{"compound": "KTl₅Br₆", "space_group": "C2/m", "method": "DFT-HSE06", "calculated band gap Eg [eV]": 3.18}
{"compound": "DyCo₄B", "space_group": "P6/mmm", "method": "DFT-r2SCAN", "orbital-resolved DOS at EF for Dy 5d (eV⁻¹ per Dy atom)": 0.28, "orbital-resolved DOS at EF for Co 3d (eV⁻¹ per Co atom)": 0.62, "orbital-resolved DOS at EF for B 2p (eV⁻¹ per B atom)": 0.23}
{"compound": "Ti4GaAl", "space_group": "C2/m", "method": "DFT-r2SCAN", "imaginary part of the interband dielectric function at 3 eV": 18, "imaginary part of the interband dielectric function at 5 eV": 7.9}
{"compound": "LuCu₄Al", "space_group": "Cmmm", "method": "DFT-r2SCAN", "unscreened plasma frequency [eV]": 6.50, "rms band velocity at the Fermi level [×10⁵ m/s]": 7.22, "bulk resistivity × electron mean free path [×10⁻¹⁶ Ω m²]": 8.90, "plasma frequency along the direction where it is lowest [eV]": 5.84, "Drude plasma energy (maximum over directions) [eV]": 6.96, "resistivity–mean free path product along the best axis [×10⁻¹⁶ Ω m²]": 7.80}
{"compound": "RuTa4S8", "space_group": "P63/mmc", "method": "DFT-r2SCAN", "shear elastic modulus [GPa]": 78.5, "modulus of elasticity [GPa]": 190, "Poisson ratio (ν)": 0.21, "crystallographic density Dx [g/cc]": 7.84, "K [GPa]": 108, "universal anisotropy": 0.10}
{"compound": "PbCPH₆Cl₃", "space_group": "Pm", "method": "DFT-r2SCAN", "r2SCAN band gap without spin-orbit coupling [eV]": 2.74}
{"compound": "NiRh₄Ge₂", "space_group": "R3̄m", "method": "DFT-r2SCAN", "⟨q_Bader⟩(Ni) [e]": 0.31, "⟨q_Bader⟩(Rh) [e]": -0.32, "⟨q_Bader⟩(Ge) [e]": 0.49}
{"compound": "ErCu₃Fe₄O₁₂", "space_group": "Im3̄", "method": "DFT-r2SCAN", "site-averaged Fe spin moment (incl. induced contributions) [Bohr magnetons]": 4.62}